Calculated properties

With B2GP-PLYP-D3(BJ)//ωB97X-D3(BJ), we obtain for the gas-phase ion-pair formation e⁻ + HfCl2(OiPr) → HfCl2⁻ + OiPr⁺ (rearranged) + e⁻ (remark: not checked against measurements) a thermochemical threshold energy at 0 K of 9.73 eV.

Calculations on a free-standing (001) film of 8 cation layers cut from tetragonal (P42/nmc) HfO2 (indexed on a 3.6 × 3.6 × 5.2 Å cell, with 2 H2O taken up on each face per 25 Å² cell) with one-shot HSE06 on r²SCAN+rVV10 orbitals and geometries (remark: not checked against measurements; it may have no barrier to the lower form; sensitive to the arrangement of H; only metastable; the k-mesh can miss a band edge) yield an electron affinity (from the bulk band edge, mean of both faces) of 1.12 eV.

With r²SCAN+rVV10, we obtain for the reaction [C4H7O2]* + MoCl5 → Cl* + [C4H7O2]MoCl4* at a full inhibitor layer of butanoic acid (bound by nPrCOOH + OH* → C4H7O2* + H2O; 4.5 per nm²), less one molecule per cell, on a-Al2O3 (7.2 OH/nm²) (lateral cell area: 1.11 nm²) (remark: an unconfirmed saddle; one patch of a glass that a learned potential made; the reference layer relaxed to a lower form; the slab has a lower form) a Bader charge of the reacting Al atom at the transition state of 2.59 e, a Bader charge of the reacting O atom at the transition state of -1.30 e, a Bader charge of the reacting Mo atom at the transition state of 2.07 e and a Bader charge of the reacting Cl atom at the transition state of -0.77 e.

Calculations on a Zn atom (bonded to 4 O; 3.50 Å from the defect) at an O vacancy holding one H (charge -1; as H on metal; the missing O was bonded to 2 In and 2 Zn; nearest metals Zn at 1.6 Å, Zn at 2.2 Å, In at 2.3 Å, In at 2.6 Å and Zn at 3.1 Å) in InGaZnO4 in the amorphous state with HSE06 on r²SCAN geometries (remark: such values missed their lab check; a learned potential made the glass; it may ionize in a larger cell; metals trap two of the electrons, and in HSE06 such forms are almost never as stable as charge +1; includes a lasting rearrangement of the glass) yield a quadrupole coupling C_Q of ⁶⁷Zn of 14.2 MHz.

With ωB97X-D3(BJ), we obtain for the transition state of the gas-phase reaction Si(CH3)3(N(CH3)2) + cyclo[OSiH2OSiH2] → Si(CH3)3(OSiH2OSiH2N(CH3)2) (singlet path; second reactant: a molecular model of a siloxane ring of two Si; surface modeled: silica) a Si-N distance (breaking bond) of 1.98 Å, a Si-N Mayer bond order (breaking bond) of 0.62, a Si-O distance (breaking bond) of 2.23 Å, a Si-O Mayer bond order (breaking bond) of 0.32, a Si-O distance (forming bond) of 1.92 Å and a Si-O Mayer bond order (forming bond) of 0.60.

Calculations on a Nb_Zn center in zincite (ZnO) (q = +3, defect density 1×10²⁰ cm⁻³, without phonon-carrier scattering, orientational average) with HSE06 (partly with r²SCAN force constants) + T-matrix and Boltzmann transport (remark: the same calculation in r2SCAN missed its lab check on dopants that give free carriers; the defect's scattering is probably a little low; the change in the bonds probably reaches beyond the atoms calculated) yield a lattice thermal conductivity at 200 K of 39.4 W/(m K), a lattice thermal conductivity at 400 K of 21.4 W/(m K) and a lattice thermal conductivity at 600 K of 14.8 W/(m K).

With ωB97X-D3(BJ), we obtain for gaseous HfF3(OH)⁺ (doublet, cation of: trifluoro(hydroxo)hafnium) a Hirshfeld charge on the Hf atom of 1.25 e, a Hirshfeld charge on each F atom of -0.20 e, a Hirshfeld charge on the hydroxo ligand of 0.36 e, a Hirshfeld spin population on the Hf atom of 0.03, a Hirshfeld spin population on each F atom of 0.00 and a Hirshfeld spin population on the hydroxo ligand of 0.96.

Calculations on wz-GaN with a cation-site Y concentration of 8.33% (unstressed, disorder represented by a single Ga44Y4N48 quasirandom cell) with DFT (PBEsol) (remark: not checked against measurements) yield a longitudinal sound speed along c at open circuit of 7.36 km/s.

Calculations on tetragonal (P42/nmc) Hf0.5Zr0.5O2 with Er on 12.5% of the cation sites and compensating vacancies on 3.12% of the O sites (stress-free, one quasi-random Hf14Zr14Er4O62 cell) with r2SCAN meta-GGA (remark: not checked against measurements) yield a shortest edge of the pseudocubic cell of 5.119 Å, a middle edge of the pseudocubic cell of 5.136 Å and a longest edge of the pseudocubic cell of 5.148 Å.

Calculations on the water-solvated [Cd(C6H4O2)(H2O)3] complex (distorted square pyramidal, singlet, ligand bound by 2 phenolic O; ligand, in any protonation state: catecholate) with B3LYP-D4/C-PCM with no outer waters yield a O-H bond length of the most positive H of 0.972 Å, a zero-point energy of 413.0 kJ/mol and a coordination number of Cd of 5.

With r2SCAN meta-GGA, we obtain for Au3Zn (space group Cmce) (r2SCAN-optimized geometry, lattice parameters a > b > c) a mean Fermi velocity of 9.71 ×10⁵ m/s.

With HSE06 on r²SCAN geometries, we obtain for an O atom (bonded to 1 In and 2 Ga; 3.65 Å from the defect) at interstitial H (charge +1; as a hydroxyl; nearest metals Ga at 2.5 Å, In at 2.6 Å, Zn at 2.7 Å, Ga at 2.9 Å and Ga at 3.3 Å) in amorphous In-Ga-Zn-O (In:Ga:Zn = 1:3:2) (remark: such values missed their lab check; a learned potential made the glass) a quadrupole coupling C_Q of ¹⁷O of 4.83 MHz.

With r²SCAN+rVV10, we obtain for tin-doped ZrO2, antipolar orthorhombic phase (Pbca), dopant concentration 18.8% of cation sites (unstressed, disorder represented by a single Zr26Sn6O64 quasirandom cell) (remark: not checked against measurements) a shortest edge of the pseudocubic cell of 5.026 Å, a middle edge of the pseudocubic cell of 5.078 Å and a longest edge of the pseudocubic cell of 5.245 Å.

Calculations on YNiIn2 (space group Cmcm) (r2SCAN-relaxed structure, a < c < b) with r²SCAN with spin–orbit coupling + Boltzmann transport with a constant mean free path (remark: the same calculation in r2SCAN missed its lab check) yield an apparent carrier density from the size of the mean Hall coefficient at 295 K of 1.72 ×10²² cm⁻³ and a Hall mobility at 295 K per nm of mean free path of 1.86 cm²/(V s).

With PBE0-D3(BJ), we obtain for the gas-phase reaction V(NHtBu)4 → V(NHtBu)3 + NHtBu (remark: not checked against measurements) a bond dissociation enthalpy at 298 K of 294.5 kJ/mol and a reaction entropy at 298 K and 1 bar of 217 J/(mol K).

Calculations on aqueous [Ga(OH)(H2O)5]²⁺ (octahedral, singlet) with ωB97M-V/SMD//B3LYP-D4 with no outer waters yield a Wiberg bond order from Ga to hydroxide of 0.69, a lowest Wiberg bond order from Ga to water of 0.36 and a highest Wiberg bond order from Ga to water of 0.37.

With ωB97X-D3(BJ), we obtain for the transition state of the gas-phase protolysis MoF5 + HCl → MoClF4 + HF (doublet path) a Mo-F distance (breaking bond) of 2.04 Å, a Mo-F Mayer bond order (breaking bond) of 0.52, a H-Cl distance (breaking bond) of 1.48 Å, a H-Cl Mayer bond order (breaking bond) of 0.58, a Mo-Cl distance (forming bond) of 2.54 Å and a Mo-Cl Mayer bond order (forming bond) of 0.62.

With HSE06 on r²SCAN+rVV10 geometries, we obtain for ZrO2 (polar orthorhombic, Pca2_1) co-doped with Al on 3.12% and Y on 3.12% of cation sites, with charge-compensating vacancies on 1.56% of the O sublattice (unstressed, one Zr30AlYO63 SQS, +P to −P along the lowest unconstrained path located, 32 f.u. switched) (remark: not checked against measurements) a switching barrier of 15.3 meV per formula unit.

With r²SCAN molecular dynamics, we obtain for the recoil ejection of F from the surface of Cl-terminated Si(100)-(2×1) (initially one Cl per dimer atom) with 5.1 Cl atoms per nm² replaced by F (single trajectory, F bonded to 1 surface Si atom and 0.42 Å lower than the highest atom, given 6.879 eV of kinetic energy along the outward normal, 1.18 nm² supercell, T = 0 K) a greatest force pulling the F back of 4.17 eV/Å, a rise of the F at the greatest force of 0.45 Å, an angle of its flight from the normal (as the F comes clear) of 18 degrees, a kinetic energy of its lateral motion (as the F comes clear) of 0.07 eV, a kinetic energy of the slab (as the F comes clear) of 0.33 eV and a largest displacement in the slab (as the F comes clear) of 0.49 Å.

Calculations on CHCC⁻ formation by electron attachment to gas-phase HC3N with loss of a neutral nitrogen atom (parent molecule: cyanoacetylene) with ωB97M-V//ωB97X-D3(BJ) (remark: not checked against measurements; a ground state's spin is unsure) yield a thermochemical threshold energy at 0 K of 6.48 eV.

Calculations on the aqueous-phase reaction of SiH3-OH with HF and H3O⁺ that breaks the Si–O bond (associative mechanism, 3 additional explicit waters, preformed etchant complex at 1 mol/L) with r²SCAN-D4/SMD//B3LYP-D4 (remark: this method missed its lab check) yield a Gibbs energy barrier at 25 °C (largest rise from the reactants or any minimum reached first) of 44.3 kJ/mol and a log10 of the Eyring rate per bond in s⁻¹ (25 °C, 1 mol/L of preassociated etchant) of 5.0.

Calculations on the etch step (*O)2SiF2 + HF(g) + NH3(g) → (*O)SiF3 + *OH + NH3(g) (HF breaking the Si-O back bond, with NH3 as the proton's relay) on a-SiO2 with 4.1 F atoms/nm² (at the Si atom initially bonded to two F (1.56, 1.58 Å) and two O (1.60, 1.61 Å), 1.61 Å bond cleaved, 1.45 nm² surface cell) with HSE06-D3(BJ)//r²SCAN+rVV10 with a CCSD(T) cluster correction (remark: r2SCAN+rVV10 missed its lab check on barriers; a barrierless path may exist; a higher saddle may lie on the way; one patch of a glass that a learned potential made; one site of one small amorphous model; the saddle covers only a later part of the step; the surface is metastable, as it has a lower form) yield a transition-state energy (relative to the separated reactants) of -0.81 eV.

With harmonic transition-state theory on rev-vdW-DF2, we obtain for the surface reaction CH3NH_ads → CH2NH_ads + H_ads on single-crystal Ru(0001) (remark: this method missed its lab check on barriers) a log10 of the forward rate constant in s⁻¹ (200 °C) of 8.7, a log10 of the forward rate constant in s⁻¹ (300 °C) of 9.4, a log10 of the forward rate constant in s⁻¹ (400 °C) of 9.9 and a log10 of the backward rate constant in s⁻¹ (300 °C, per site at unit coverages) of 6.6.

Calculations on the gas-phase dissociation RuCp(CO)2 → Ru(CO)2 + Cp with r²SCAN-D4//ωB97X-D3(BJ) (remark: not checked against measurements) yield a bond dissociation energy at 0 K of 4.03 eV.

With r²SCAN+rVV10, we obtain for the reaction Sn* + 4 F* + TMEDA(g) → Sn vacancy + SnF4(TMEDA)(g) (TMEDA = tetramethylethylenediamine) at a top Sn atom (originally bonded to 6 F) on SnF4(001) (1.65 nm² cell) (remark: not checked against measurements) an overall reaction energy per atom removed of 1.85 eV.

Calculations on gaseous B(NH2)3 (name: triaminoborane) with ωB97M-V//ωB97X-D3(BJ) yield a N 2p share of the orbital emptied by vertical ionization of 100 % and a root-mean-square radius of the orbital emptied by vertical ionization of 1.6 Å.

With HSE06 hybrid DFT, we obtain for F on O's site next to a vacancy of Ge in rutile GeO2 (space group P42/mnm) (in its lowest form at each charge) (remark: the supercell may bias an open shell's anisotropy; not checked against measurements) a transition level above the valence band top at a hydrostatic volume change of -1.5% (-2/-3) of 1.804 eV, a transition level above the valence band top at a hydrostatic volume change of +1.5% (-2/-3) of 1.737 eV, a transition level above the valence band top at -2% biaxial strain in the (001) plane (-2/-3) of 1.835 eV, a transition level above the valence band top at +2% biaxial strain in the (001) plane (-2/-3) of 1.715 eV, a transition level above the valence band top at -1% strain under uniaxial stress along [100] in the most favourable orientation (-2/-3) of 1.798 eV and a transition level above the valence band top at +1% strain under uniaxial stress along [100] in the most favourable orientation (-2/-3) of 1.778 eV.

With PBE0-D3(BJ)//ωB97X-D3(BJ), we obtain for the gas-phase ion-pair formation e⁻ + CH2FCN → CH2FC⁻ (as loosely held pieces) + N⁺ + e⁻ (parent molecule: fluoroacetonitrile) (remark: not checked against measurements) a thermochemical threshold energy at 0 K of 19.19 eV.

Calculations on an O vacancy with extra NH, near the a-Al2O3/a-InGaZnO4 interface (in the amorphous Al2O3, 0.4 Å away from interface 2) with HISS (remark: one site in one model; a metastable level in HSE06; the passivant doesn't stay bonded at the defect; the same calculation in HSE06 missed its lab check) yield a transition level above valence band of amorphous InGaZnO4 (+2/+1) of 2.17 eV and a transition level above valence band of amorphous InGaZnO4 (+1/0) of 1.88 eV.

With ωB97M-V//ωB97X-D3(BJ), we obtain for gaseous c-C4H3F5 (name: 1,1,2,2,3-pentafluorocyclobutane) a vertical ionization energy of 11.78 eV and an adiabatic ionization energy of 10.44 eV.

Calculations on Si-doped rutile TiO2 (1 Si replacing Ti in 8 formula units) (film orientation: (110), biaxial strain: +2%, SG: P1, axes: ideal rutile cell, a ≤ b) with DFT (PBEsol) (remark: not checked against measurements; for one orientation of the dopants) yield a lattice constant a of 4.567 Å, a lattice constant b of 4.569 Å, a lattice constant c of 2.972 Å, a volume per formula unit of 30.99 Å³ and a largest deviation of a cell angle from 90° of 1.5 degrees.

With scalar-relativistic r²SCAN, we obtain for the Ba + Re system (two neutral atoms in free space) (classical trajectories on the repulsive branch of the lowest potential curve found, Ba impinging on stationary Re, laboratory impact energy) (remark: not checked against measurements) a nuclear stopping cross section (at 174 eV) of 479 eV Å², a nuclear stopping cross section (at 521 eV) of 958 eV Å², a nuclear stopping cross section (at 1737 eV) of 1860 eV Å² and a nuclear stopping cross section (at 5212 eV) of 3150 eV Å².